First-principles data

tetragonal HgMgC4N4S4 (space group I-4, tetragonal) by PBEsol -> static dielectric constant ε_0 5
tetragonal Al5P2As2Sb (space group I-4m2, tetragonal) by PBEsol (remark: doubtful) -> static dielectric constant ε_0 12
monoclinic ScLuNa2SeS3 (space group Pm, monoclinic) by PBEsol -> static dielectric constant ε_0 15
monoclinic K2HSCl (space group P21/m, monoclinic) by r²SCAN -> static dielectric constant ε_0 5
tetragonal CdRb2GeS4 (space group I-4, tetragonal) by PBEsol -> static dielectric constant ε_0 11
GaGeO3 (space group P-31m), -2.4% uniaxial strain along [11-20] by r²SCAN -> static dielectric constant ε_0 9
C (space group Fd-3m), -2.4% uniaxial strain along [111] by r²SCAN -> static dielectric constant ε_0 6 [expt.: unstrained C (diamond, Fd-3m): static permittivity = 5.7 (dc)]
Bi6WO12 (space group R-3) by r²SCAN+D3(BJ) -> static dielectric constant ε_0 51
R-Nb2O5, -2% uniaxial strain along [010] by r²SCAN -> static dielectric constant ε_0 19 [expt.: unstrained Nb2O5 (amorphous): static permittivity = 41.4 (ac value)]
orthorhombic MgSrSe4 (space group I222, orthorhombic) by r²SCAN+D3(BJ)-ATM -> static dielectric constant ε_0 12
cubic IrRbK2H6 (space group Fm-3m, cubic) by PBEsol -> static dielectric constant ε_0 9
monoclinic Mg2Sr3BaP4 (space group Cm, monoclinic) by PBEsol -> static dielectric constant ε_0 16